First-principles data

We ran HSE06 on the Mn_Zn defect (site 2 of 3) in MgZn5O6 in #146 (substitution level 1/10) (remark: doubtful) and found that its calculated widest gap near the Fermi level is 1.951 eV.
We ran PBE+D3(BJ) on MgCdZnO3 in #156 (-1% biaxial strain in the (0001) plane) and found that its calculated widest gap near the Fermi level is 1.115 eV and its calculated gap between filled and empty levels is 1.115 eV.
We ran LAK on tetragonal SiS2 in #122 and found that its calculated widest gap near the Fermi level is 3.855 eV and its calculated gap between filled and empty levels is 3.855 eV.
As measured, undoped InGaO3 (β-Ga2O3 type, C2/m) has a band gap of 3.3 eV (approximate). We ran HSE06@PBE on the V_In⁰ defect in InGaO3 in #155 (40 atoms/cell) and found that its calculated widest gap near the Fermi level is 1.151 eV, its calculated gap between filled and empty levels is 0.550 eV, its net spin moment of the cell is 3 μB and its largest spin moment on one atom is 0.309 μB.